Calculated properties

* amorphous SiO₂ surface with an OH density of 4.1 nm⁻², tricarbonyl(cycloheptatriene)molybdenum adsorbed on a full inhibitor layer of (dimethylamino)trimethylsilane (bound by SiMe3(NMe2) + H* → SiC3H9* + C2H7N; 2.8 per nm²), less one molecule per cell,, simulation cell cross-section 1.45 nm²: transition-state theory on optB88-vdW//r2SCAN+rVV10 (remark: not checked against measurements; one patch of a glass that a learned potential made; the slab has a lower form; with estimated vibrations) Arrhenius activation energy of molecular desorption (250 °C) 0.89 eV, log10 of the rate constant of molecular desorption in s⁻¹ (150 °C) 7.4, log10 of the rate constant of molecular desorption in s⁻¹ (250 °C) 9.4, log10 of the rate constant of molecular desorption in s⁻¹ (350 °C) 10.8